Simulation summary

Calculations on the (1 0 1) surface plane of MgPd4Cu3 [#123] (MgCu-terminated, with 2 Pd beneath and, on the other side, terminated by 2 Pd, with 2 Cu beneath) with r2SCAN yield a mean surface energy γ of 1.83 J/m² and a mean direction-averaged surface stress (tensile positive) of 1.6 N/m.
With r2SCAN+rVV10, we obtain for the (11-20) surface of cinnabar (HgS) [P3221] (ending in S over 2 Hg and, on the other side, ending in Hg over 2 S and 2 Hg) a mean surface energy γ of 0.37 J/m², a filled surface-state level above Ev of 0.14 eV and a mean direction-averaged surface stress (tensile positive) of 0.1 N/m.
With r2SCAN, we obtain for the (1 1 1) surface plane of TaRuRhZn [#216] (Ru-terminated, with Ta beneath and, on the other side, Zn-terminated, with Rh beneath) a mean surface energy γ of 2.98 J/m² and a mean direction-averaged surface stress (tensile positive) of 2.4 N/m.
Calculations on the (110) surface of Lu2O3 [Ia-3] (ending in O over LuO and, on the other side, ending in Lu4O6 over O) with r2SCAN yield a mean surface energy γ of 1.48 J/m², a filled surface-state level above Ev of 0.29 eV, a depth of empty surface states below the conduction band minimum of 0.63 eV and a mean direction-averaged surface stress (tensile positive) of 0.4 N/m.
With r2SCAN+rVV10, we obtain for the (0 0 1) surface plane of BiAsN [#8] (N-terminated, with N, Bi and As beneath and, on the other side, Bi-terminated, with As beneath) a mean surface energy γ of 0.068 J/m², a cleavage energy of 8.5 meV/Å^2 and a mean direction-averaged surface stress (tensile positive) of 0.0 N/m.
With r2SCAN, we obtain for the (0 1 1) surface plane of Mg3TaRh4 [#47] (terminated by half a plane of MgRh, with MgRh and TaRh beneath) a mean surface energy γ of 1.95 J/m² and a mean direction-averaged surface stress (tensile positive) of 1.1 N/m.
Calculations on the (1 0 0) surface plane of Mn2RuSi [#216] (MnRu-terminated, with MnSi beneath and, on the other side, MnSi-terminated, with MnRu beneath) with r2SCAN yield a mean surface energy γ of 1.99 J/m² and a mean direction-averaged surface stress (tensile positive) of 3.3 N/m.
With r2SCAN, we obtain for the (10-10) surface plane of CaMgPt2Si2 [#164] (terminated by half a plane of CaMg, with PtSi beneath) a mean surface energy γ of 1.42 J/m² and a mean direction-averaged surface stress (tensile positive) of 0.6 N/m.
With r2SCAN, we obtain for the (103) surface of ZrTiAs [I4/mmm] (ending in Ti over As and, on the other side, ending in As over Zr) a mean surface energy γ of 2.06 J/m² and a mean direction-averaged surface stress (tensile positive) of 2.4 N/m.
Calculations on the (1 0 0) surface plane of Fe6CoSi [#123] (Fe3Si-terminated, with Fe3Co beneath and, on the other side, Fe3Co-terminated, with Fe3Si beneath) with r2SCAN yield a mean surface energy γ of 2.37 J/m² and a mean direction-averaged surface stress (tensile positive) of 2.2 N/m.
Calculations on the (1 1 -1) surface plane of SrCa3IrO6 [#5] (Ca2O-terminated, with O beneath and, on the other side, Sr-terminated, with CaO2 beneath) with r2SCAN yield a mean surface energy γ of 0.97 J/m² and a mean direction-averaged surface stress (tensile positive) of 0.6 N/m.
Calculations on the (0 1 1) surface plane of U3Ni4Si4 [#71] (U-terminated, with Ni and Si beneath and, on the other side, Ni-terminated, with Si beneath) with r2SCAN yield a mean surface energy γ of 1.88 J/m² and a mean direction-averaged surface stress (tensile positive) of 0.9 N/m.
With r2SCAN, we obtain for the (01-12) surface plane of MoB3 [#166] (terminated by 2 B, with MoB2 beneath and, on the other side, MoB2-terminated, with MoB2 beneath) a mean surface energy γ of 2.96 J/m² and a mean direction-averaged surface stress (tensile positive) of 1.6 N/m.
Calculations on the (10-10) surface of NbMnGe [P-62m] (ending in half a plane of Mn over Ge and, on the other side, ending in half a plane of Mn over NbMnGe) with r2SCAN yield a mean surface energy γ of 2.04 J/m² and a mean direction-averaged surface stress (tensile positive) of 1.7 N/m.
With r2SCAN, we obtain for the (1 1 2) surface plane of BaAg2GaSn [#44] (Ag-terminated, with Ag and BaSn beneath and, on the other side, Ga-terminated, with BaSn beneath) a mean surface energy γ of 0.63 J/m² and a mean direction-averaged surface stress (tensile positive) of 0.7 N/m.
With r2SCAN, we obtain for the (0 0 1) surface plane of beta-FeP4 (P-terminated, with P and Fe beneath) a mean surface energy γ of 1.01 J/m² and a mean direction-averaged surface stress (tensile positive) of 1.1 N/m.
Calculations on the (0 1 0) surface plane of Bi4(P2Se6)3 [#2] (Se-terminated, with Se, Se and Se beneath and, on the other side, Se-terminated, with P and Se beneath) with r2SCAN+rVV10 yield a mean surface energy γ of 0.42 J/m² and a mean direction-averaged surface stress (tensile positive) of 0.0 N/m.
With r2SCAN, we obtain for the (10-10) surface plane of CaCu5-type YCu5 (Cu-terminated, with 2 Cu beneath and, on the other side, YCu-terminated, with Cu beneath) a mean surface energy γ of 1.49 J/m² and a mean direction-averaged surface stress (tensile positive) of 1.2 N/m.
With r2SCAN, we obtain for the (0001) surface plane of TaZn2 [#194] (terminated by 3 Zn, with Ta beneath and, on the other side, Ta-terminated, with Zn beneath) a mean surface energy γ of 2.25 J/m² and a mean direction-averaged surface stress (tensile positive) of 3.0 N/m.
Calculations on the (1 0 0) surface plane of spinel ZnSc2S4 (terminated by half a plane of Zn, with Sc2S4 beneath) with r2SCAN yield a mean surface energy γ of 0.66 J/m², a filled surface-state level above Ev of 0.31 eV and a mean direction-averaged surface stress (tensile positive) of -0.1 N/m.
Calculations on the (10-10) surface plane of BaPt3Au2 [#191] (Au-terminated, with 2 Pt beneath and, on the other side, BaPt-terminated, with Au beneath) with r2SCAN yield a mean surface energy γ of 1.29 J/m² and a mean direction-averaged surface stress (tensile positive) of 1.5 N/m.
Calculations on the (0001) surface of LaPdTl [P-62m] (ending in La3Pd over Pd2Tl3 and, on the other side, ending in Pd2Tl3 over La3Pd) with r2SCAN yield a mean surface energy γ of 1.08 J/m² and a mean direction-averaged surface stress (tensile positive) of 0.8 N/m.
With r2SCAN, we obtain for the (0 1 0) surface plane of ScRuGe2 [#55] (terminated by 2 Ge, with 2 Sc beneath and, on the other side, terminated by 2 Ge, with ScGe2 beneath) a mean surface energy γ of 1.55 J/m² and a mean direction-averaged surface stress (tensile positive) of 0.9 N/m.
With r2SCAN, we obtain for the (0 0 1) surface plane of MnCo3Ga2 [#65] (MnGa2-terminated, with 3 Co beneath and, on the other side, terminated by 3 Co, with MnGa2 beneath) a mean surface energy γ of 2.07 J/m² and a mean direction-averaged surface stress (tensile positive) of 2.1 N/m.